Computed values

With r2SCAN meta-GGA, we obtain for WC-type HfN a crystal density of 13.35 g/cm³, an energy relative to competing phases of 392 meV atom⁻¹, an E$_{coh}$ of 7.10 eV/atom and a DOS at the Fermi level of 0.06 per eV per atom. In experiments on HfN (NaCl type, Fm-3m), the cohesive energy is 8.03 eV per atom. In experiments on HfN (cubic, Fm-3m), the density is 13.84 g/cm³ (theoretical).
With r2SCAN meta-GGA, we obtain for rock salt TiC [Fm$\bar{3}$m] a crystal density of 4.91 g/cm³, an energy relative to competing phases of -48 meV atom⁻¹, an E$_{coh}$ of 7.13 eV/atom and a DOS at the Fermi level of 0.12 per eV per atom. In the lab, it shows a density of 4.93 g/cm³ (face-centred cubic, 298 K) and a cohesive energy of 7.33 eV per atom (NaCl type).
Calculations on Nb3SiTe6 [Pnma] with r2SCAN+rVV10 yield a crystal density of 6.81 g/cm³, an energy relative to competing phases of -2 meV atom⁻¹, an E$_{coh}$ of 4.58 eV/atom and a DOS at the Fermi level of 0.35 per eV per atom. In the lab, Nb3SiTe6 (Pnma) shows a density of 6.991 g/cm³ (orthorhombic, single crystal, calculated from X-ray cell).
Calculations on Be$_3$Ir$_4$Si [I4/mmm] with r2SCAN meta-GGA yield a crystal density of 15.14 g/cm³, an energy relative to competing phases of -11 meV atom⁻¹, an E$_{coh}$ of 6.28 eV/atom and a DOS at the Fermi level of 0.21 per eV per atom.
Calculations on ThMnGeO [P4/nmm] with r2SCAN meta-GGA yield a crystal density of 8.80 g/cm³, an energy relative to competing phases of 9 meV atom⁻¹, an E$_{coh}$ of 5.90 eV/atom and a DOS at the Fermi level of 0.04 per eV per atom.
Calculations on C15 V$_2$Hf with DFT (PBEsol) yield a crystal density of 9.91 g/cm³, an energy relative to competing phases of 35 meV atom⁻¹ and a DOS at the Fermi level of 2.18 per eV per atom. Measurements on V2Hf (Fd-3m) find a density of 9.3 g/cm³ (Laves C15).
With DFT (PBEsol), we obtain for Sn$_3$PtCa$_4$ [P4/mmm] a crystal density of 5.87 g/cm³, an energy relative to competing phases of 76 meV atom⁻¹ and a DOS at the Fermi level of 0.34 per eV per atom.
Calculations on Ba$_3$TiO$_6$ [R3c] with r2SCAN meta-GGA yield a crystal density of 5.33 g/cm³, an energy relative to competing phases of 69 meV atom⁻¹ and an E$_{coh}$ of 5.64 eV/atom.
Calculations on CoFeHf$_2$Sb$_2$ [P$\bar{4}$m2] with r2SCAN meta-GGA yield a crystal density of 10.58 g/cm³, an energy relative to competing phases of 46 meV atom⁻¹, an E$_{coh}$ of 5.04 eV/atom and a DOS at the Fermi level of 0.32 per eV per atom.
With r2SCAN meta-GGA, we obtain for Y4RuAs3 [Pm-3m] a crystal density of 5.79 g/cm³, an energy relative to competing phases of 299 meV atom⁻¹, an E$_{coh}$ of 5.07 eV/atom and a DOS at the Fermi level of 0.81 per eV per atom.
Calculations on ordered Hg$_{0.875}$Cd$_{0.125}$In$_{0.125}$Ga$_{1.875}$O$_4$ [R3m] with r2SCAN+rVV10 yield a crystal density of 8.07 g/cm³, an energy relative to competing phases of 36 meV atom⁻¹ and an E$_{coh}$ of 4.25 eV/atom.
Calculations on SnIn$_2$ZnO$_6$ [Ibca] with r2SCAN meta-GGA yield a crystal density of 6.83 g/cm³, an energy relative to competing phases of 29 meV atom⁻¹ and an E$_{coh}$ of 4.41 eV/atom.
With DFT (PBEsol), we obtain for Co$_6$WTa [P$\bar{6}$m2] a crystal density of 13.16 g/cm³, an energy relative to competing phases of 0 meV atom⁻¹ and a DOS at the Fermi level of 0.96 per eV per atom.
Calculations on BeKAs [P6$_3$/mmc] with r2SCAN meta-GGA yield a crystal density of 3.01 g/cm³, an energy relative to competing phases of 23 meV atom⁻¹ and an E$_{coh}$ of 3.04 eV/atom.
Calculations on WV$_2$C$_2$ [P6$_3$mc] with r2SCAN meta-GGA yield a crystal density of 9.66 g/cm³, an energy relative to competing phases of 138 meV atom⁻¹, an E$_{coh}$ of 6.87 eV/atom and a DOS at the Fermi level of 0.45 per eV per atom.
With vdW-DF-cx, we obtain for Mg$_2$Sc$_2$N [R$\bar{3}$m] a crystal density of 2.74 g/cm³, an energy relative to competing phases of 30 meV atom⁻¹ and a DOS at the Fermi level of 0.96 per eV per atom.
Calculations on Sc$_2$YB$_6$ [P6/mmm] with r2SCAN meta-GGA yield a crystal density of 4.20 g/cm³, an energy relative to competing phases of 13 meV atom⁻¹, an E$_{coh}$ of 6.28 eV/atom and a DOS at the Fermi level of 0.28 per eV per atom.
Calculations on Ca2Sb2O7 [Imma] with r2SCAN meta-GGA yield a crystal density of 5.17 g/cm³, an energy relative to competing phases of -81 meV atom⁻¹ and an E$_{coh}$ of 5.01 eV/atom.
Calculations on InY$_2$As$_2$ [P4/nmm] with r2SCAN meta-GGA yield a crystal density of 5.97 g/cm³, an energy relative to competing phases of 122 meV atom⁻¹, an E$_{coh}$ of 4.61 eV/atom and a DOS at the Fermi level of 0.21 per eV per atom.
With r2SCAN meta-GGA, we obtain for B2 AlY a crystal density of 4.12 g/cm³, an energy relative to competing phases of 41 meV atom⁻¹, an E$_{coh}$ of 4.29 eV/atom and a DOS at the Fermi level of 0.32 per eV per atom. As measured, AlY (Cmcm) has a density of 3.921 g/cm³ (X-ray density).
With r2SCAN meta-GGA, we obtain for Sr$_2$SiB$_2$O$_7$ [P$\bar{4}$2$_1$m] a crystal density of 4.19 g/cm³, an energy relative to competing phases of 55 meV atom⁻¹ and an E$_{coh}$ of 6.39 eV/atom.
With r2SCAN+rVV10, we obtain for AlHg$_3$Te$_3$Br$_3$ [R3] a crystal density of 6.34 g/cm³, an energy relative to competing phases of -18 meV atom⁻¹ and an E$_{coh}$ of 2.41 eV/atom.
With r2SCAN meta-GGA, we obtain for Zr$_9$O$_{10}$ [Amm2] a crystal density of 6.87 g/cm³ and an E$_{coh}$ of 7.19 eV/atom.
Calculations on Al$_2$Ni$_5$Ti [Cmmm] with r2SCAN meta-GGA yield a crystal density of 6.98 g/cm³, an energy relative to competing phases of 105 meV atom⁻¹, an E$_{coh}$ of 4.86 eV/atom and a DOS at the Fermi level of 0.62 per eV per atom.
Calculations on ordered HgIn$_{0.25}$Ga$_{1.75}$O$_4$ [R$\bar{3}$m] with r2SCAN+rVV10 yield a crystal density of 8.30 g/cm³ and an E$_{coh}$ of 4.19 eV/atom.
Calculations on V2CrC3 [P-6m2] with r2SCAN meta-GGA yield a crystal density of 5.86 g/cm³, an energy relative to competing phases of 260 meV atom⁻¹, an E$_{coh}$ of 6.08 eV/atom and a DOS at the Fermi level of 0.47 per eV per atom.
With r2SCAN meta-GGA, we obtain for V$_5$Ta$_9$Ti$_4$Ge$_6$C$_{12}$ [P3m1] a crystal density of 9.94 g/cm³, an energy relative to competing phases of 15 meV atom⁻¹, an E$_{coh}$ of 7.02 eV/atom and a DOS at the Fermi level of 0.37 per eV per atom.
With r2SCAN+rVV10, we obtain for Bi$_3$Sc$_4$Te [Cmmm] a crystal density of 7.36 g/cm³, an energy relative to competing phases of 13 meV atom⁻¹, an E$_{coh}$ of 4.36 eV/atom and a DOS at the Fermi level of 0.31 per eV per atom.
With r2SCAN meta-GGA, we obtain for FeB-type PtY [Pnma] a crystal density of 10.69 g/cm³, an energy relative to competing phases of -95 meV atom⁻¹, an E$_{coh}$ of 6.25 eV/atom and a DOS at the Fermi level of 0.57 per eV per atom.
With r2SCAN meta-GGA, we obtain for Li2ZnBe3B2O8 [P-4] a crystal density of 3.54 g/cm³, an energy relative to competing phases of 96 meV atom⁻¹ and an E$_{coh}$ of 5.70 eV/atom.
With r2SCAN meta-GGA, we obtain for anti-NiAs-type NbN a crystal density of 8.33 g/cm³, an energy relative to competing phases of 27 meV atom⁻¹, an E$_{coh}$ of 6.92 eV/atom and a DOS at the Fermi level of 0.17 per eV per atom. Experiment gives NbN (NaCl type, Fm-3m) a cohesive energy of 7.49 eV per atom. Experiment gives NbN (hexagonal) a density of 8.43 g/cm³.
With r2SCAN meta-GGA, we obtain for ordered ZnTe$_{0.125}$Se$_{0.25}$S$_{0.625}$ [P$\bar{4}$2m] a crystal density of 4.71 g/cm³, an energy relative to competing phases of 30 meV atom⁻¹ and an E$_{coh}$ of 2.98 eV/atom.